DFT results

- HgZnSeTe [P3m1]: PBEsol compression modulus 51 GPa